Task: estimate the PET-OMat-S (machine-learned potential) result for a neutral aluminum monovacancy in MoAlB MAB phase in Cmcm (30-atom cell, from the pure elements).
Answer: formation energy 1.34 eV

Task: estimate the r2SCAN meta-GGA result for a neutral Ni vacancy in B2 NiAl in Pm-3m (32-atom cell, Ni-rich).
Answer: formation energy 1.17 eV

Q: What does rSCAN give for a neutral gold monovacancy in rhombohedral KRb2Au3Sb2 in R-3m (32-atom cell, from the pure elements) (remark: doubtful: it includes the strain energy of another functional's geometry)?
A: The formation energy is 1.00 eV.

Q: What does PBE+D3 give for a neutral S vacancy (3-fold site) in InAlS3 in P63/mmc (30-atom cell, from the pure elements) (remark: doubtful: it includes the strain energy of another functional's geometry)?
A: The formation energy is 3.21 eV.

Task: estimate the RPBE result for a neutral aluminum monovacancy (site 2 of 4) in orthorhombic Nb3Al5 in Pmmm (32-atom cell, Nb-rich) (remark: doubtful: it includes the strain energy of another functional's geometry).
Answer: formation energy 0.82 eV

Task: estimate the PBE+D3(BJ) result for a neutral selenium-on-sulfur antisite defect (next to 3 In) in trigonal InGaSSe in P3m1 (32-atom cell, from the pure elements).
Answer: formation energy 0.32 eV

Q: What does RPBE give for a neutral fluorine monovacancy in cubic strontium fluoride (24-atom cell, F-rich) (remark: doubtful: it includes the strain energy of another functional's geometry)?
A: The formation energy is 6.63 eV.

Q: What does DFT (PBEsol) give for a neutral gallium monovacancy (site 4 of 4) in monoclinic Ga4Al3As7 in Cm (42-atom cell, from the pure elements)?
A: The formation energy is 3.45 eV.

Q: What does DFT-LDA give for a neutral Cl vacancy (3-fold site) in Cs2NaCl3 in P-3m1 (24-atom cell, from the pure elements) (remark: doubtful: it includes the strain energy of another functional's geometry)?
A: The formation energy is 4.52 eV.

Q: What does MACE-MPA-0 (machine-learned potential) give for a neutral arsenic-on-gallium antisite defect in rhombohedral InGaNAs in R3m (28-atom cell, from the pure elements)?
A: The formation energy is 1.49 eV.

Task: estimate the SevenNet-0 (machine-learned potential) result for a neutral oxygen monovacancy (site 1 of 6) in orthorhombic Hf3ZrO8 in Amm2 (24-atom cell, from the pure elements).
Answer: formation energy 6.70 eV

Task: estimate the DFT (PBE) result for a neutral copper monovacancy in trigonal Cu2InAlO4 in P-3m1 (32-atom cell, from the pure elements).
Answer: formation energy 1.08 eV

Q: What does MACE-MPA-0 (machine-learned potential) give for a neutral Ge-on-Sn antisite in SnGeO4 in Cmmm (24-atom cell, from the pure elements)?
A: The formation energy is 0.25 eV.

Task: estimate the DFT-LDA result for a neutral selenium monovacancy in tetragonal SrSe2 in I4/mcm (24-atom cell, Se-rich).
Answer: formation energy 0.97 eV

Task: estimate the RPBE result for a neutral oxygen monovacancy (next to 1 Al and 3 Ga) in monoclinic GaAlO3 in Cm (30-atom cell, from the pure elements) (remark: doubtful: it includes the strain energy of another functional's geometry).
Answer: formation energy 4.21 eV

Task: estimate the PET-OMat-S (machine-learned potential) result for a neutral titanium-on-nickel antisite defect in cubic NiTi2 in Fm-3m (24-atom cell, Ti-rich).
Answer: formation energy 2.86 eV

Task: estimate the DFT (PBEsol) result for a neutral arsenic monovacancy in orthorhombic InAlAsP in Pmm2 (32-atom cell, from the pure elements).
Answer: formation energy 2.94 eV

Task: estimate the PET-OMat-S (machine-learned potential) result for a neutral gallium monovacancy (next to 1 N) in monoclinic Ga2Al2N3Sb in Pm (32-atom cell, from the pure elements).
Answer: formation energy 0.69 eV

Task: estimate the DFT (PBE) result for a neutral N interstitial in wurtzite GaN in P63mc (36-atom cell, Ga-rich) (remark: doubtful: it includes the strain energy of another functional's geometry).
Answer: formation energy 6.53 eV

Q: What does rev-vdW-DF2 give for a neutral gallium-on-tellurium antisite defect in tetragonal Zr2GaBiTe2 in P-4m2 (24-atom cell, from the pure elements) (remark: doubtful: it includes the strain energy of another functional's geometry)?
A: The formation energy is 1.41 eV.

Q: What does r²SCAN+rVV10 give for a neutral Ge-on-Se antisite (site 7 of 7) in GeBi3SbSe7 in P3m1 (36-atom cell, from the pure elements)?
A: The formation energy is 2.42 eV.

Q: What does GFN1-xTB (tight binding) give for a neutral monovacancy (site 2 of 2) in 4H-germanium in P6_3/mmc (32-atom cell, from the pure elements)?
A: The formation energy is 0.78 eV.

Task: estimate the DFT-LDA result for a neutral oxygen monovacancy (next to 1 Mg and 3 Zn) in orthorhombic MgZnO2 in Ima2 (32-atom cell, from the pure elements) (remark: doubtful: it includes the strain energy of another functional's geometry).
Answer: formation energy 4.74 eV

Q: What does DFT (PBEsol) give for a neutral aluminum-on-palladium antisite defect in δ-Pd2Al3 in P-3m1 (30-atom cell, Pd-rich)?
A: The formation energy is 3.35 eV.